Relaxed structures from a DFT study of CH2CHCH2 adsorbed on Pt(111)

They can include metastable forms and reference structures, such as a clean host or a free molecule. Learned potentials proposed many of the starting structures, and made any amorphous part.

A slab (C3H5Pt76), relaxed in rev-vdW-DF2 with the first 38 atoms held:
84
Lattice="12.1874 0 0 -6.0937 10.5546 0 0 0 22.5" pbc="T T F"
Pt 0 0 6
Pt 4.811 0.555 6
Pt 9.622 1.111 6
Pt 2.245 1.667 6
Pt 7.056 2.222 6
Pt -0.321 2.777 6
Pt 4.49 3.333 6
Pt 9.301 3.889 6
Pt 1.924 4.444 6
Pt 6.735 5 6
Pt -0.641 5.555 6
Pt 4.169 6.111 6
Pt -3.207 6.666 6
Pt 1.604 7.222 6
Pt 6.414 7.777 6
Pt -0.962 8.333 6
Pt 3.849 8.888 6
Pt -3.528 9.444 6
Pt 1.283 9.999 6
Pt 3.207 0.37 8.283
Pt 8.018 0.926 8.283
Pt 0.641 1.481 8.283
Pt 5.452 2.037 8.283
Pt 10.263 2.592 8.283
Pt 2.886 3.148 8.283
Pt 7.697 3.703 8.283
Pt 0.321 4.259 8.283
Pt 5.132 4.814 8.283
Pt -2.245 5.37 8.283
Pt 2.566 5.925 8.283
Pt 7.377 6.481 8.283
Pt 0 7.036 8.283
Pt 4.811 7.592 8.283
Pt -2.566 8.147 8.283
Pt 2.245 8.703 8.283
Pt -5.132 9.258 8.283
Pt -0.321 9.814 8.283
Pt 4.49 10.369 8.283
Pt 1.604 0.181 10.535
Pt 11.213 1.294 10.538
Pt 1.284 2.958 10.539
Pt -1.282 4.071 10.527
Pt 0.977 5.734 10.534
Pt -1.597 6.849 10.534
Pt 3.22 7.391 10.534
Pt -4.168 7.957 10.54
Pt 0.65 8.523 10.538
Pt 5.454 9.062 10.536
Pt -1.918 9.629 10.529
Pt 2.887 10.182 10.54
Pt 6.428 0.768 10.574
Pt 3.857 1.855 10.552
Pt 8.631 2.407 10.575
Pt 6.094 3.52 10.574
Pt 3.552 4.601 10.582
Pt 8.334 5.18 10.553
Pt 5.792 6.266 10.579
Pt -0.001 0.003 12.827
Pt 4.808 0.515 12.809
Pt 9.619 1.114 12.836
Pt 2.228 1.654 12.825
Pt -0.312 2.777 12.829
Pt 9.355 3.89 12.807
Pt 1.924 4.451 12.832
Pt -0.62 5.565 12.828
Pt 4.171 6.125 12.832
Pt -3.177 6.683 12.827
Pt 1.612 7.226 12.831
Pt 6.417 7.792 12.834
Pt -0.947 8.332 12.828
Pt 3.851 8.897 12.83
Pt -3.529 9.442 12.832
Pt 1.292 10.009 12.836
Pt 7.026 2.273 13.002
Pt 4.453 3.298 12.959
Pt 6.788 5.037 12.954
C 4.954 2.987 14.976
C 6.432 3.086 14.951
C 6.953 4.472 14.972
H 4.561 2.019 15.309
H 7.994 4.57 15.3
H 6.999 2.325 15.511
H 4.452 3.83 15.475
H 6.293 5.197 15.474

A slab (C3H5Pt76), relaxed in rev-vdW-DF2 with the first 38 atoms held:
84
Lattice="12.1874 0 0 -6.0937 10.5546 0 0 0 22.5" pbc="T T F"
Pt 0 0 6
Pt 4.811 0.555 6
Pt 9.622 1.111 6
Pt 2.245 1.667 6
Pt 7.056 2.222 6
Pt -0.321 2.777 6
Pt 4.49 3.333 6
Pt 9.301 3.889 6
Pt 1.924 4.444 6
Pt 6.735 5 6
Pt -0.641 5.555 6
Pt 4.169 6.111 6
Pt -3.207 6.666 6
Pt 1.604 7.222 6
Pt 6.414 7.777 6
Pt -0.962 8.333 6
Pt 3.849 8.888 6
Pt -3.528 9.444 6
Pt 1.283 9.999 6
Pt 3.207 0.37 8.283
Pt 8.018 0.926 8.283
Pt 0.641 1.481 8.283
Pt 5.452 2.037 8.283
Pt 10.263 2.592 8.283
Pt 2.886 3.148 8.283
Pt 7.697 3.703 8.283
Pt 0.321 4.259 8.283
Pt 5.132 4.814 8.283
Pt -2.245 5.37 8.283
Pt 2.566 5.925 8.283
Pt 7.377 6.481 8.283
Pt 0 7.036 8.283
Pt 4.811 7.592 8.283
Pt -2.566 8.147 8.283
Pt 2.245 8.703 8.283
Pt -5.132 9.258 8.283
Pt -0.321 9.814 8.283
Pt 4.49 10.369 8.283
Pt 1.604 0.177 10.535
Pt 6.42 0.745 10.537
Pt 11.226 1.299 10.54
Pt 3.847 1.851 10.539
Pt 1.28 2.966 10.535
Pt 6.099 3.517 10.531
Pt 3.531 4.631 10.537
Pt 0.963 5.745 10.526
Pt 5.779 6.297 10.532
Pt 3.213 7.414 10.535
Pt 0.643 8.519 10.534
Pt 5.462 9.074 10.534
Pt -1.925 9.629 10.538
Pt 2.89 10.197 10.535
Pt 8.671 2.437 10.574
Pt -1.296 4.075 10.564
Pt 8.357 5.193 10.59
Pt -1.623 6.851 10.581
Pt -4.147 7.931 10.6
Pt 0.004 0.018 12.836
Pt 4.814 0.573 12.835
Pt 9.628 1.116 12.836
Pt 2.251 1.685 12.832
Pt 7.047 2.226 12.831
Pt -0.303 2.781 12.826
Pt 4.482 3.343 12.831
Pt 1.945 4.453 12.832
Pt 6.692 5 12.801
Pt -0.569 5.569 12.792
Pt 4.163 6.131 12.832
Pt 1.623 7.246 12.833
Pt 6.379 7.807 12.826
Pt -0.935 8.371 12.82
Pt 3.847 8.91 12.832
Pt -3.526 9.491 12.832
Pt 1.296 10.02 12.832
Pt 9.292 3.878 12.974
Pt -3.224 6.71 13.042
C 9.27 4.333 15.022
C -2.589 5.761 15.056
H -1.534 6.018 15.207
C -3.543 6.809 15.164
H 8.26 4.093 15.382
H 7.604 6.557 15.387
H 10.041 3.694 15.469
H -3.212 7.787 15.52

A slab (C3H5Pt76), relaxed in rev-vdW-DF2 with the first 38 atoms held:
84
Lattice="12.1874 0 0 -6.0937 10.5546 0 0 0 22.5" pbc="T T F"
Pt 0 0 6
Pt 4.811 0.555 6
Pt 9.622 1.111 6
Pt 2.245 1.667 6
Pt 7.056 2.222 6
Pt -0.321 2.777 6
Pt 4.49 3.333 6
Pt 9.301 3.889 6
Pt 1.924 4.444 6
Pt 6.735 5 6
Pt -0.641 5.555 6
Pt 4.169 6.111 6
Pt -3.207 6.666 6
Pt 1.604 7.222 6
Pt 6.414 7.777 6
Pt -0.962 8.333 6
Pt 3.849 8.888 6
Pt -3.528 9.444 6
Pt 1.283 9.999 6
Pt 3.207 0.37 8.283
Pt 8.018 0.926 8.283
Pt 0.641 1.481 8.283
Pt 5.452 2.037 8.283
Pt 10.263 2.592 8.283
Pt 2.886 3.148 8.283
Pt 7.697 3.703 8.283
Pt 0.321 4.259 8.283
Pt 5.132 4.814 8.283
Pt -2.245 5.37 8.283
Pt 2.566 5.925 8.283
Pt 7.377 6.481 8.283
Pt 0 7.036 8.283
Pt 4.811 7.592 8.283
Pt -2.566 8.147 8.283
Pt 2.245 8.703 8.283
Pt -5.132 9.258 8.283
Pt -0.321 9.814 8.283
Pt 4.49 10.369 8.283
Pt 1.614 0.178 10.534
Pt 6.418 0.731 10.538
Pt 11.228 1.284 10.537
Pt 8.659 2.399 10.533
Pt 1.29 2.951 10.532
Pt -1.278 4.064 10.537
Pt 8.341 5.175 10.526
Pt 0.97 5.732 10.53
Pt -1.597 6.845 10.533
Pt -4.166 7.953 10.537
Pt 0.65 8.507 10.536
Pt 5.452 9.062 10.54
Pt -1.92 9.631 10.535
Pt 2.89 10.167 10.537
Pt 3.867 1.88 10.599
Pt 6.075 3.509 10.584
Pt 3.549 4.618 10.589
Pt 5.761 6.287 10.562
Pt 3.223 7.373 10.575
Pt 4.828 0.513 12.832
Pt 9.636 1.095 12.832
Pt 2.22 1.632 12.825
Pt 7.091 2.191 12.823
Pt -0.325 2.762 12.832
Pt 9.323 3.869 12.833
Pt 1.883 4.431 12.802
Pt 6.808 5.007 12.791
Pt -0.644 5.55 12.831
Pt -3.181 6.662 12.832
Pt 1.596 7.218 12.832
Pt 6.434 7.778 12.824
Pt -0.957 8.317 12.831
Pt 3.853 8.886 12.838
Pt -3.517 9.433 12.834
Pt 1.294 9.983 12.836
Pt 6.094 10.538 12.831
Pt 4.486 3.29 13.045
Pt 4.157 6.119 12.97
C 4.243 5.674 15.02
C 4.883 4.355 15.056
C 4.188 3.12 15.165
H 5.969 4.341 15.21
H 3.117 3.132 15.386
H 3.206 5.682 15.381
H 4.729 2.242 15.524
H 4.852 6.47 15.465

A slab (C3H5Pt76), relaxed in rev-vdW-DF2 with the first 38 atoms held:
84
Lattice="12.1874 0 0 -6.0937 10.5546 0 0 0 22.5" pbc="T T F"
Pt 0 0 6
Pt 4.811 0.555 6
Pt 9.622 1.111 6
Pt 2.245 1.667 6
Pt 7.056 2.222 6
Pt -0.321 2.777 6
Pt 4.49 3.333 6
Pt 9.301 3.889 6
Pt 1.924 4.444 6
Pt 6.735 5 6
Pt -0.641 5.555 6
Pt 4.169 6.111 6
Pt -3.207 6.666 6
Pt 1.604 7.222 6
Pt 6.414 7.777 6
Pt -0.962 8.333 6
Pt 3.849 8.888 6
Pt -3.528 9.444 6
Pt 1.283 9.999 6
Pt 3.207 0.37 8.283
Pt 8.018 0.926 8.283
Pt 0.641 1.481 8.283
Pt 5.452 2.037 8.283
Pt 10.263 2.592 8.283
Pt 2.886 3.148 8.283
Pt 7.697 3.703 8.283
Pt 0.321 4.259 8.283
Pt 5.132 4.814 8.283
Pt -2.245 5.37 8.283
Pt 2.566 5.925 8.283
Pt 7.377 6.481 8.283
Pt 0 7.036 8.283
Pt 4.811 7.592 8.283
Pt -2.566 8.147 8.283
Pt 2.245 8.703 8.283
Pt -5.132 9.258 8.283
Pt -0.321 9.814 8.283
Pt 4.49 10.369 8.283
Pt 1.613 0.172 10.534
Pt 6.42 0.739 10.533
Pt 11.232 1.296 10.532
Pt 3.854 1.842 10.533
Pt 8.674 2.414 10.537
Pt 1.288 2.957 10.534
Pt 6.101 3.52 10.536
Pt 3.533 4.629 10.53
Pt 8.351 5.189 10.539
Pt 5.764 6.297 10.538
Pt -4.162 7.953 10.539
Pt 5.445 9.062 10.536
Pt 2.893 10.182 10.532
Pt -1.263 4.1 10.566
Pt 0.965 5.746 10.565
Pt -1.576 6.852 10.603
Pt 3.164 7.399 10.593
Pt 0.645 8.508 10.567
Pt -1.903 9.601 10.567
Pt 4.819 0.587 12.827
Pt 9.638 1.115 12.83
Pt 2.256 1.656 12.829
Pt 7.069 2.241 12.828
Pt -0.309 2.748 12.824
Pt 4.51 3.341 12.827
Pt 9.311 3.893 12.831
Pt 1.967 4.417 12.805
Pt 6.749 5.008 12.829
Pt 4.174 6.113 12.837
Pt -3.202 6.67 12.832
Pt 6.415 7.782 12.83
Pt 3.852 8.887 12.838
Pt -3.523 9.446 12.83
Pt 1.317 10.039 12.805
Pt -6.085 10.547 12.827
Pt -0.609 5.489 12.964
Pt 1.56 7.22 13.005
Pt -0.952 8.404 12.963
C -0.105 5.777 14.983
C 0.546 7.105 14.955
C -0.392 8.249 14.982
H 0.537 4.954 15.319
H 0.045 9.198 15.315
H -1.088 5.763 15.478
H 1.494 7.216 15.508
H -1.351 8.039 15.479
